When the reaction 5 MoH2Cp2(g) + 3 SiH3N(CH3)2(g) → Mo5Si3(s) + 10 CpH(g) + 3 CH3NCH2(g) + 6 H2(g) is calculated with ωB97M(2) with measured sublimation enthalpies and rev-vdW-DF2's formation energy of the solid (remark: the same calculation in ωB97M-V missed its lab check), the ΔH_rxn(298 K) is 2.02 eV.
When polar orthorhombic (Pca2_1) HfO₂, Y on 12.5% of cation sites, Ge on 6.25% of cation sites, compensating O vacancies on 3.12% of O sites (cell and ions relaxed to zero stress, single Hf₂₆Y₄Ge₂O₆₂ SQS cell) is calculated with r2SCAN+rVV10, the average Born effective charge of Y is 3.98 e, the average Born effective charge of Hf is 5.13 e, the average Born effective charge of Ge is 3.91 e and the average Born effective charge of O is -2.54 e.
When the reaction O-H* + O-HfCl3* → (O)2HfCl2* + HCl (later ligand exchange; following O-H* + HfCl4 → O-HfCl3* + HCl; the grafted Hf is bonded to one O and two OH of the surface) on hydroxylated alpha-Al₂O₃ (0001) surface with 15.3 bridging OH groups per square nanometre (slab model with a 1.37 nm² lateral cell) is calculated with RPBE//r2SCAN+rVV10 (remark: not checked against measurements), the reaction energy to separated products at the most favorable site found is 1.01 eV.
We ran r2SCAN on V_O near the a-Al₂O₃/a-InGa₃Zn₂O₈ interface (2.3 Å into the amorphous InGa3Zn2O8 from interface 2, total charge 0, reaction: the O vacancy + H2 → 2 H on its cations) (remark: one path at one site in one model; only one step of a longer route, starting from an intermediate; not checked against measurements) and found that its forward activation energy is 0.44 eV, its barrier height for the reverse reaction is 1.35 eV and its ΔE_rxn is -0.91 eV.